Cu3TaTe4 [P-43m], interstitial Te
functional: hybrid DFT (HSE06)
ε(2+/+) − Ev: 0.06 eV
Ec − ε(2+/+): 1.66 eV
ε(+/0) − Ev: 0.54 eV
Ec − ε(+/0): 1.18 eV
ε(0/-) − Ev: 1.69 eV
Ec − ε(0/-): 0.02 eV

C6H10MnN8O [P-1]
functional: hybrid DFT (HSE06)
calculated monolayer energy gap: 2.83 eV